clean monoclinic HfO2(001) surface, surface Hf atom (bonded to 5 O, and to N of the adsorbate; 0.8 Å below the adsorbate-free surface's top heavy atom) beside intact adsorbed NH3, adsorbate coverage of 0.95 per nm²; r²SCAN on r²SCAN+rVV10 geometries (remark: the surface is metastable, as it has a lower form); Bader atomic charge q(Hf) in the electronic ground state 2.60 e; Bader charge on Hf in the core-hole state, including the charge of the hole 2.73 e